First-principles data

compound & symmetry & functional & result \\
\hline
Sc2SiS & R-3m, #166 & PET-OMAD-S (machine-learned potential) & lowest optical phonon frequency at Γ (imaginary shown as negative) 199.6 cm^-1 \\
Zr3NbPd2 & P4/mmm, #123 & MACE-MPA-0 (machine-learned potential) & V/N 19 Å³/atom \\